We ran PBEsol ΔSCF on r²SCAN+rVV10 geometries on a surface Ir atom (bonded to H and 9 Ir; 1.2 Å below the adsorbate-free surface's top heavy atom) beside intact adsorbed SiH2Cl2 on Ir(111) slab with a p(2×2) array of O adatoms in threefold fcc positions (¼ monolayer) (adsorption density 0.98 nm⁻²) (remark: its lab check passed, but had no case like this; at best metastable, as a reacted form is lower) and found that its Fermi-referenced Ir 4f7/2 XPS binding energy calibrated to a single measured peak is 60.36 eV and its Ir 4f7/2 chemical shift referenced to the substrate's own Ir 4f7/2 line is -0.45 eV.